{"compound": "amorphous InGaZnO4 (cooled at 3 K/ps)", "system": "O atom (neighbours Ga at 1.86 Å (which has 4 O), Ga at 1.87 Å (5 O), In at 2.17 Å (6 O); 2.9 Å from the defect) at an O vacancy holding one H (charge +1; as H on metal; the missing O was bonded to 1 In, 1 Ga and 1 Zn; nearest metals Zn at 1.8 Å, In at 2.0 Å, Ga at 2.5 Å, Ga at 3.3 Å and In at 3.7 Å)", "method": "r²SCAN", "remark": "not checked against measurements; a learned potential made the glass; without the cell's charged background, about 0.2 eV higher per unit of positive charge; with the core hole its sign may differ", "initial-state O 1s binding energy relative to the average for oxygen in the defect-free film [eV]": -0.21, "O 1s BE shift (initial state only, same atom, defective minus pristine) [eV]": 0.20}
{"compound": "cleavage of SiH3Cl* into SiH2Cl* + H* on a NiSi2(111) slab terminated by Si and pre-covered by 5.2 CH2CHCH2 per nm²", "system": "cell cross-section 1.15 nm^2", "method": "RPBE//rev-vdW-DF2", "remark": "not checked against measurements; the surface itself rearranges; the layer has a lower arrangement that the search missed; the search may have missed a lower arrangement of the layer", "reaction energy at infinite separation of the adsorbed species [eV]": 0.12}
{"compound": "4H-SiC", "system": "F substitutional on C neighboring a Ga substitutional on Si, 4H polytype, charge +1, spin 1/2, on the hexagonal site of Si and the quasi-cubic site of C, about C1 symmetry, nucleus: F with 2 Si at 1.87 to 1.88 Å, part of the defect, 2.57 Å from the atom with the most spin", "method": "HSE", "remark": "this charge is never the stable one", "local spin population from Voronoi analysis [electrons]": 0.120, "net s-electron spin within the atom's projector augmented-wave sphere [electrons]": 0.016, "integrated p spin density inside the atomic PAW sphere [electrons]": 0.020}
{"compound": "monoclinic HfO2", "system": "Sn substitutional on Hf neighboring a Sn substitutional on Hf, charge -1, spin 1/2, about C1 symmetry, nucleus: Hf with 7 O at 2.06 to 2.24 Å, 4.0 Å from the atom with the most spin", "method": "HSE", "remark": "this charge is never the stable one", "local spin population from Voronoi analysis [electrons]": 0.008, "integrated d spin density inside the atomic PAW sphere [electrons]": 0.006}
{"compound": "W segregant at the Σ11 (332)[1-10] STGB in fcc Cu", "system": "one segregated atom for every 1.20 nm² of boundary", "method": "r²SCAN", "remark": "this method missed its lab check", "segregation energy at the preferred site with respect to the substitutional position in bulk Cu (negative = exothermic) [eV]": -0.21}
{"compound": "gaseous Ga(OH)(Me-amd)2", "system": "name: bis(N,N'-dimethylacetamidinato)(hydroxo)gallium", "method": "PBE0-D3(BJ)//ωB97X-D3(BJ)", "remark": "not checked against measurements", "vertical ionization energy [eV]": 7.15, "adiabatic ionization energy [eV]": 6.88}
{"compound": "In-Ga-Zn oxide (amorphous, 2:3:1 metal atomic ratio)", "system": "O atom (bonded to 1 In and 3 Ga; 3.99 Å from the defect) at an O vacancy (charge +2; the missing O was bonded to 2 In and 2 Ga; nearest metals Ga at 2.2 Å, In at 2.4 Å, In at 2.5 Å, Ga at 3.0 Å and Ga at 3.3 Å)", "method": "r²SCAN", "remark": "not checked against measurements; a learned potential made the glass; without the cell's charged background, about 0.2 eV higher per unit of positive charge; with the core hole its sign may differ", "initial-state O 1s binding energy relative to the average for oxygen in the defect-free film [eV]": 0.75, "O 1s BE shift (initial state only, same atom, defective minus pristine) [eV]": 0.24}
{"compound": "inward oxygen diffusion at ZrSi2(021) (Si-terminated)", "system": "c < a < b, 9.8 O nm⁻² adsorbed layer with 6 atoms per cell, most weakly bound atom from its lowest-energy site on the surface to its lowest-energy site at depth 0 to 2.58 Å, other atoms of the layer left on the surface", "method": "rev-vdW-DF2", "remark": "not checked against measurements; magnetic, but relaxed without spin", "effective barrier for the overall process, ZPE not included [eV]": 0.75, "ZPE correction to the activation energy [eV]": -0.02, "ν0(300 °C) [s⁻¹]": 8.9e+12}
{"compound": "Be-substituted InAlP2 (P-4m2, 12.5% of the In sublattice, dopant concentration 1.4×10²¹ cm⁻³)", "system": "ordered alloy supercell, periodic charge-neutral doping, pristine r2SCAN lattice constants, SOC not included", "method": "LAK on r2SCAN geometries", "remark": "not checked against measurements", "theoretical energy gap of the pure host crystal [eV]": 2.322}
{"compound": "2H-stacked MoTe2 (P63/mmc) in which nitrogen substitutes for 2.08% of the tellurium atoms (impurity density 5.4×10²⁰ cm⁻³)", "system": "bulk layered compound, periodic impurities in the neutral charge state, lattice vectors from r2SCAN+rVV10 before doping, SOC off", "method": "TASK on r2SCAN+rVV10 geometries", "remark": "not checked against measurements; its carriers are neither clearly free nor bound", "energy of the conduction valley at K relative to the band edge in the undoped host [eV]": 0.027, "doping-induced change in the separation of the K conduction valley from the CB minimum [eV]": -0.106, "depth of the K hole valley below the top of the valence band in the undoped host [eV]": 0.040}
{"compound": "regular Si-O bond near the a-La2O3/a-SiO2 interface", "system": "2.7 Å into the amorphous SiO2 from interface 1, total charge 0, reaction: among the atoms of Si-O + HF, a step that breaks La-F, La-O, La-O, La-O, La-F, O-Si and O-H and forms La-O, La-O, La-O, La-O, La-H, O-H and Si-F", "method": "r²SCAN", "remark": "one path at one site in one model; a more direct path may be much lower; may include a change elsewhere in the stack; the top is that of the reactants' approach, before the bond breaks; only H's modes are counted, with one too many at the saddle; not checked against measurements", "ΔE_ZPE‡ (forward, H) [eV]": 0.000, "zero-point energy contribution to the forward reaction barrier for deuterium [eV]": 0.000, "ΔE_ZPE,rev (H) [eV]": -0.002, "ΔZPE of the reverse barrier with deuterium [eV]": -0.002, "ZPE correction to ΔE_rxn with ordinary hydrogen (protium) [eV]": 0.002, "ZPE correction to the reaction energy (D) [eV]": 0.002}
{"compound": "PSG with a cation fraction P/(P + Si) of 1/9 (model Si32P4O74)", "system": "reaction P=O + H2 → P(H)-OH of one molecule with one P=O bond, for the bond with the lowest-energy transition state found", "method": "PBE0-D3(BJ) on r2SCAN+rVV10 geometries", "remark": "barely checked against measurements; the glass is a bond-switching model; probably about 0.2 eV too low, to judge by coupled cluster on molecules", "ETS − E(lowest state of the molecule beside the bond) [eV]": 1.59}
{"compound": "bixbyite Y2O3", "system": "Ge substitutional on Y neighboring a Zr substitutional on Y, charge 0, on the Y site with 6 O at 2.28 Å and the Y site with 6 O at 2.25 to 2.33 Å, atom: O with 1 Zr at 2.10 Å and 2 Y at 2.20 to 2.21 Å, 2.1 Å from the defect", "method": "HSE06 ΔSCF on r2SCAN geometries", "remark": "such values missed their lab check", "O 1s core-electron binding energy shift (ΔCEBE) relative to the pristine lattice [eV]": -0.37}
{"compound": "Al,V-codoped polar orthorhombic ZrO2 (Pca2₁) with 3.12% Al and 3.12% V on the cation sites", "system": "stress-free, one Zr30AlVO64 SQS, most favourable unconstrained ferroelectric reversal path identified in a cell of 32 f.u.", "method": "r2SCAN+rVV10", "remark": "not checked against measurements", "transition-state energy for polarization switching, relative to the initial polar state [meV per formula unit]": 8.5}
{"compound": "zinc-blende GaP", "space_group": "F-43m", "system": "N on P's site next to a vacancy of P, charge +1, C1 symmetry, local vibrational mode: the 3rd highest of 3", "method": "RPBE at r2SCAN's lattice", "harmonic frequency calculated in the 64-atom host supercell with one k-point [cm⁻¹]": 419}
{"compound": "reaction Co(tmeda)Cl2* → Co(CH3N(CH2)CH2CH2N(CH3)CH3)Cl2* + H* on Co/Si-terminated CoSi(100) precovered with 5.1 CH3 per nm²", "system": "1.56 nm² cell, tmeda: tetramethylethylenediamine", "method": "harmonic transition-state theory on RPBE//rev-vdW-DF2", "remark": "the barrier may be too low, as DFT didn't follow the whole path; may be too fast, as any rise to the separated fragments isn't counted; the reactant is unbound in this method, so this means little", "200 °C forward rate constant, log10(k/s⁻¹)": -2.1, "300 °C forward rate constant, log10(k/s⁻¹)": 0.6, "400 °C forward rate constant, log10(k/s⁻¹)": 2.6}
{"compound": "rhombohedral LaAlO3", "system": "B substitutional on O", "method": "r²SCAN", "dNN(B–O) at q = +5 [Å]": 1.36, "B off-site displacement, q = +5 [Å]": 2.58, "dNN(B–O) at q = +3 [Å]": 1.41, "B off-site displacement, q = +3 [Å]": 0.89, "dNN(B–O) at q = +2 [Å]": 1.49, "B off-site displacement, q = +2 [Å]": 0.87}
{"compound": "tetragonal SrTiO3", "space_group": "I4/mcm", "system": "Ag on Ti's site, net spin 1 μB at charge -2 and 0 μB at charge -3", "method": "DD-r2SCAN", "remark": "depends on the cell's size; may include a distortion of the host itself; such barriers missed their lab check, and real ones can be far lower", "classical e⁻ capture barrier (CCD curve crossing, q_initial = -2) [eV]": 0.03, "Eb (Marcus), electron capture, q = -2 [eV]": 0.02, "nonradiative hole capture barrier in the Marcus approximation, charge state -3 before capture [eV]": 0.48}
{"compound": "silanol-terminated SiO2(101) in the α-cristobalite structure, αOH = 4.9 OH/nm² (single silanols only)", "system": "reaction O-H* + VCp2 → O-V(C5H5)* + CpH (first ligand exchange), periodic surface cell, 1.63 nm²", "method": "RPBE//r2SCAN+rVV10", "remark": "r2SCAN+rVV10 missed its lab check on barriers; a second program differs on some of this step's energies", "Ea from the adsorbed state [eV]": 1.21, "ETS relative to separated reactants [eV]": 1.51, "reverse barrier from the adsorbed products [eV]": 0.84, "overall reaction barrier, maximum energy rise from any state to a subsequent state, including product desorption [eV]": 1.51}
{"compound": "reaction Ir(cod)(Cp)* → Ir(cod)* + (Cp)* on Ir(211)", "system": "cod: 1,5-cyclooctadiene", "method": "r2SCAN+rVV10//rev-vdW-DF2", "remark": "the same calculation in rev-vdW-DF2 missed its lab check; the path may rise further; only an estimate, as no saddle converged", "apparent activation barrier, referenced to the gas-phase reactant [eV]": -3.15}
{"compound": "Se on Si's site near the interface of pseudomorphic Si0.75Ge0.25 on Si(001)", "system": "2.1 Å deep in Si0.75Ge0.25, measured from interface 1, 4-fold coordinated by Si", "method": "TASK", "remark": "one site in one model; the same calculation in HSE06 missed its lab check", "Hubbard U of the defect level, U_eff, with q = +1 as the middle charge state [eV]": 0.39}
{"compound": "gaseous SiCl2(OtBu)", "system": "name: (tert-butoxo)dichlorosilicon", "method": "binary-encounter-Bethe (BEB) theory on G0W0 levels//ωB97X-D3(BJ)", "remark": "not checked against measurements", "total ionization cross section at an incident electron energy of 10 eV [Å²]": 0.140, "total ionization cross section at an incident electron energy of 12 eV [Å²]": 0.468, "total ionization cross section at an incident electron energy of 15 eV [Å²]": 2.63, "total ionization cross section at an incident electron energy of 20 eV [Å²]": 7.81, "total ionization cross section at an incident electron energy of 30 eV [Å²]": 15.3, "total ionization cross section at an incident electron energy of 50 eV [Å²]": 21.3}
{"compound": "In-Ga-Zn oxide (amorphous, 1:3:6 metal atomic ratio)", "system": "Zn atom (bonded to 4 O; 3.64 Å from the defect) at interstitial H (charge -1; as a hydroxyl; nearest metals Ga at 2.5 Å, Zn at 2.5 Å, In at 3.0 Å, In at 3.0 Å and Ga at 3.0 Å)", "method": "r²SCAN", "remark": "not checked against measurements; a learned potential made the glass; it may ionize in a larger cell; metals trap two of the electrons, and in HSE06 such forms are almost never as stable as charge +1; without the cell's charged background, about 0.2 eV higher per unit of positive charge; with the core hole its sign may differ", "initial-state Zn 1s binding energy relative to the average for zinc in the defect-free film [eV]": -0.28, "Zn 1s BE shift (initial state only, same atom, defective minus pristine) [eV]": -0.14}
{"compound": "fluorinated wurtzite ZnO(0001), with 5.6 bridging F per nm²", "system": "recoil ejection of Zn from the surface, Zn given momentum along the outward surface normal, 3 Zn-O and 2 Zn-F bonds to the rest of the surface, Δz = 1.10 Å below the highest atom, 1.08 nm² cell, 0 K", "method": "r2SCAN molecular dynamics", "remark": "not checked against measurements; may be off, as the trajectory didn't conserve energy well; it passes close to another atom", "threshold recoil energy for ejection of Zn as ZnF2 [eV]": 5.68}
{"compound": "a-In-Ga-O (cation ratio In:Ga = 1:1)", "system": "O atom (bonded to 1 In and 2 Ga; 3.29 Å from the defect) at interstitial H (charge -1; as H on metal; nearest metals In at 1.8 Å, Ga at 2.9 Å, Ga at 3.0 Å, Ga at 3.2 Å and Ga at 3.3 Å)", "method": "LAK on r2SCAN geometries", "remark": "such values missed their lab check; a learned potential made the glass; usually not the lowest form at this charge; the sign means little, as η is near 1", "¹⁷O QCC (C_Q) [MHz]": -3.03}
{"compound": "bare Ta(110) surface", "system": "ordered monolayer of the alkyne C10H18 (R-C≡CH → RCC* + ½ H2, R = octyl), 4.35 molecules/nm², 1 per cell", "method": "optB88-vdW on rev-vdW-DF2 geometries", "remark": "not checked against measurements; noisy by about 0.05 eV", "work function of the bare surface [eV]": 4.99}
{"compound": "SiMe4 adsorbed on Si(100)-(2×1), with one NH2 and one H on each dimer, and every NH2 on the same side of the row", "system": "coverage 0.85 per nm², intact", "method": "r2SCAN+rVV10", "remark": "not checked against measurements", "adsorption energy (negative if bound) [eV]": -0.37}
{"compound": "an extra O atom in amorphous TiB2", "system": "mean over cells", "method": "r²SCAN", "remark": "not checked against measurements; the glass itself settled at a site, which makes this unsure; the glass itself settled at a saddle, which makes this unsure; a most stable site has a host atom moved to another place, and a lower one may have been missed; an unconverged hop may be higher; a lower path may have been missed; a learned potential made the glass", "zero-point vibrational energy correction to the activation energy of diffusion [eV]": -0.03}
{"compound": "W-for-Si substitution at the Σ9 (221)[1-10] symmetric tilt grain boundary in CaF2-structured CoSi2", "system": "one segregated atom for every 1.27 nm² of boundary", "method": "r²SCAN", "remark": "not checked against measurements; the solute relaxes over 1 Å off that site", "impurity segregation energy at the most favourable site with respect to a substitutional lattice site in bulk CoSi2 (negative = exothermic) [eV]": -0.86}
{"compound": "clean Al(111) surface", "system": "surface Al atom (bonded to 8 Al, and to O of the adsorbate; 0.2 Å above the adsorbate-free surface's top heavy atom; one of 2 alike) beside intact adsorbed RuO4, coverage 0.91 × 10¹⁴ cm⁻²", "method": "r2SCAN on r2SCAN+rVV10 geometries", "remark": "at best metastable, as a reacted form is lower", "net Bader charge of the aluminum atom in the ground state [e]": 0.90, "Bader charge on Al in the core-hole state, including the charge of the hole [e]": -0.31}
{"compound": "amorphous In-Ga-Zn oxide (In:Ga:Zn = 1:4:1)", "system": "Ga atom (bonded to 5 O at 1.81 to 2.04 Å), defect-free, quenched sample 8", "method": "r²SCAN", "remark": "such values missed their lab check; a learned potential made the glass", "⁷¹Ga QCC (C_Q) [MHz]": 22.1, "asymmetry parameter η of the electric field gradient tensor": 0.25}
{"compound": "orthorhombic (oIII, Pca2_1) ZrO2 with 3.12% of its oxygen sites left vacant without charge compensation", "system": "(001) film at -2% biaxial strain (Zr32O62 cell), homogeneous reversal with exchange of polar and spacer layer roles", "method": "DFT-LDA", "remark": "the same calculation in r2SCAN+rVV10 missed its lab check; an electronic state is unsure; real films switch at far lower fields", "intrinsic coercive field from the maximum slope of the switching path, forward [MV/cm]": 11.2, "homogeneous-switching coercive field from the path's steepest slope, backward [MV/cm]": 10.2}